DFT results

## Ba₃Sc₂O₆ [I4/mmm, #139]
r²SCAN+rVV10 results
energy of formation: -3.4 eV per atom

## Hg₃TeSe₂ [Cc, #9]
HSE06+D3 results
volume: 30 Å³ per atom

## Pt₅B₂ [C2/c, #15]
r²SCAN results
volume: 13 Å³ per atom

## Nb₃Ru₅B₂ [P4/mbm, #127], (210) facet
r²SCAN results
surface energy: 3.1 J/m²

## C14 Laves phase TaV₂, spin-restricted
r²SCAN+rVV10 results
density: 10.58 g/cm³
cohesive energy: 6.21 eV/atom
states at Fermi level: 0.741 per eV per atom

## TmSb₁₅Br₄₈ [Cm, #8], (021) facet
r²SCAN+rVV10 results
surface energy: 0.2 J/m²

## ThTaN3 [Pnma]
HSE results
theoretical least direct gap: 1.53 eV
theoretical band gap with spin-orbit coupling: 1.43 eV

## Ca2SnO4 [Pbam], neutral O vacancy
r²SCAN results
change of the net moment by a vacancy: 0.00 μB

## Na3Ca2BiO6 [Fddd], (010) surface
DD-RSH-CAM, as a correction to r²SCAN results
ionisation energy by DD-RSH-CAM: 6.81 eV
electron affinity by DD-RSH-CAM: 1.94 eV

## NbMoO₄ [Cmmm, #65]
r²SCAN+U+rVV10 results
electrons' least distance to the next band, among the states near their edge: 0.73 eV
electron mass in the lightest direction: 0.45 mₑ
electron mass in the heaviest direction: 4.45 mₑ
distance from the electrons' edge to the other spin's: 0.00 eV
electrons' distance to the next band at their edge: 0.82 eV
holes' least distance to the next band, among the states near their edge: 0.21 eV

## K₂(H₃PO₄)(SeO₄) [Pc, #7], (001) facet
r²SCAN results
surface energy: 0.3 J/m²

## La₄Sb₃O₄ [I4/mmm, #139], (103) facet
r²SCAN+rVV10 results
surface energy: 0.7 J/m²